Compound  Symmetry  Case  Theory  Remark  Result
BiNbO4  Cmc21  (110) surface, 3.8 Å film  r²SCAN  -  ionization energy 7.21 eV
(1 0 0)-oriented YCuS<sub>2</sub> surface  Pnma  13.3 Å film  SOGGA  -  calculated band gap 1.78 eV
(1 1 1)-oriented Ni<sub>6</sub>BSn<sub>2</sub> surface  Fm-3m  8.7 Å film  r2SCAN+rVV10  -  work function 4.88 eV
beta-W-type Nb<sub>3</sub>In  -  Fe atom occupying a Nb lattice site (Fe<sub>Nb</sub>), 1 in 24  PBEsol  -  substitution energy 0.52 eV
Mg<sub>3</sub>BN<sub>3</sub> (magnesium boron nitride)  P6<sub>3</sub>/m  (0001) slab, 6.7 Å film  sX-LDA  -  calculated smallest direct gap 2.668 eV
ordered CdSe<sub>0.5</sub>S<sub>0.5</sub>  P-4m2  -  LDA  doubtful: it includes the strain energy of another functional's geometry  energy of mixing from CdS and CdSe in the F-43m structure 5.646 meV/atom
Cd<sub>5</sub>ZnSe<sub>6</sub>  P3m1  -  HSE06  -  calculated widest gap near the Fermi level 1.599 eV; calculated gap between filled and empty levels 1.599 eV
HfFe<sub>5</sub>B<sub>2</sub>  Immm  neutral vacancy on the B sublattice (V<sub>B</sub>), 24-atom cell  PBEsol  -  mean outward shift of the defect site's first shell of neighbours -0.002 Å; largest shift of a host atom 0.162 Å
(1 1 0)-oriented ScZr<sub>4</sub>In<sub>5</sub> surface  P4/mmm  8.8 Å film  HSE03  -  work function 3.86 eV
Au<sub>6</sub>Cu<sub>7</sub>  R-3m  -  r²SCAN  -  formation energy 0.00 eV per atom
(1 0 1)-oriented CaLaCo<sub>4</sub>As<sub>4</sub> surface  P4/mmm  11.1 Å film  PBEsol  -  calculated band gap 0.00 eV
Ba<sub>2</sub>Pt<sub>2</sub>Al  R-3m  -  HISS  -  density of states within about 0.2 eV of the Fermi level 0.581 states/eV per atom
Ca<sub>2</sub>LaAgF<sub>8</sub>  I4/mmm  neutral Ag antisite on the Ca site (Ag<sub>Ca</sub>), 24-atom cell  r²SCAN  -  calculated widest gap near the Fermi level 3.878 eV; calculated gap between filled and empty levels 0.000 eV
(11-20)-oriented Ba<sub>2</sub>CdZnO<sub>2</sub>S<sub>2</sub> surface  P3m1  6.1 Å film  HSE06  -  ionization energy 5.22 eV
HfNb<sub>2</sub>Mo  F-43m  Ta atom occupying a Hf lattice site (Ta<sub>Hf</sub>), 1 in 8  r²SCAN  -  lattice constant a 6.603 Å; mean distance from the doped site to its 8 nearest neighbours 2.797 Å; change in volume per atom -0.459 %
V2Co  I4/mcm  -  HSE06  -  density of states within about 0.4 eV of the Fermi level 0.708 states/eV per atom
NiAgBi2  P-3m1  (11-20) surface, 12.9 Å film  r2SCAN+rVV10  doubtful  density of states within about 0.2 eV of the Fermi level 0.414 states/eV per atom
BaTaRuAs<sub>2</sub>  I-4m2  Sb atom occupying an As lattice site (Sb<sub>As</sub>), 1 in 10  r2SCAN+SOC  -  density of states within about 0.4 eV of the Fermi level 0.486 states/eV per atom
SrPdSi  P213  Pt substituting for Pd, 1 in 16  r2SCAN+SOC  -  density of states within about 0.4 eV of the Fermi level 0.283 states/eV per atom
(11-20)-oriented B<sub>5</sub>PAs<sub>3</sub>Sb surface  R3m  3.4 Å film  HSE06  -  electron affinity 3.89 eV
(1 1 0)-oriented Ti<sub>2</sub>Ni surface  Cmcm  8.5 Å film  OFR2  -  work function 3.86 eV
Ba<sub>3</sub>Sr<sub>2</sub>Pd  Immm  -  HSE06  -  density of states within about 0.4 eV of the Fermi level 0.858 states/eV per atom
Ru5Ir  P-62m  (10-10) surface, 8.1 Å film  r2SCAN+SOC  -  density of states within about 0.2 eV of the Fermi level 1.393 states/eV per atom
VPd<sub>3</sub>  -  (111) surface slab, about 11 Å thick, with Pt for the outermost Pd  rMS-RPBEl  -  magnetic moment 0.25 μB per atom
scheelite-type yttrium orthovanadate  -  Bi atom occupying an Y lattice site (Bi<sub>Y</sub>), 1 in 4  HSE06  -  lattice constant a 5.039 Å; lattice constant c 11.31 Å; mean distance from the doped site to its 8 nearest neighbours 2.429 Å; change in volume per atom 1.930 %
Pd<sub>2</sub>AuAgSn<sub>4</sub>  P-3m1  -  r²SCAN  -  lattice constant a 4.191 Å; lattice constant c 11.25 Å; density 9.627 g/cm³; mean distance to the nearest neighbour 2.758 Å; shortest distance between two atoms 2.731 Å
Sn<sub>2</sub>Si<sub>3</sub>C<sub>4</sub>Ge  Imm2  -  r2SCAN+SOC  -  calculated band gap 0.00 eV
Rh2O3(II)-type aluminium oxide  -  Zr atom occupying an Al lattice site (Zr<sub>Al</sub>), 1 in 16  DD-r2SCANH  doubtful: differences from other cells or methods may come from unequal k-meshes, smearings or other settings  largest spin moment on one atom 0.495 μB
In4As3Sb  P-4m2  neutral Sb vacancy, 32-atom cell, from the pure elements  SCAN  doubtful: it includes the strain energy of another functional's geometry  formation energy 2.29 eV
LiCu2TaSe3S  Cm  -  SevenNet-0 (machine-learned potential)  -  volume 25.1 Å³ per atom
sodalite-type Cd<sub>4</sub>Al<sub>6</sub>O<sub>12</sub>S  -  neutral Cd antisite on the Al site (Cd<sub>Al</sub>), 46-atom cell, from the pure elements  PBEsol  -  formation energy 7.96 eV
(1 0 0)-oriented ordered CdS<sub>0.4</sub>Se<sub>0.6</sub> surface  Imm2  6.3 Å film  r²SCAN  -  electron affinity 3.99 eV